Simulation summary

compound & system & theory & remark & ¹⁷O C_Q [MHz] \\
\hline
InGaZnO₄ quenched into the amorphous state at 270 K ps⁻¹ & O atom (bonded to 3 In and 1 Zn at 2.01 to 2.19 Å), defect-free quenched configuration #3 & r2SCAN with semicore states & such values missed their lab check; a learned potential made the glass; the sign means little, as η is near 1 & -2.54 \\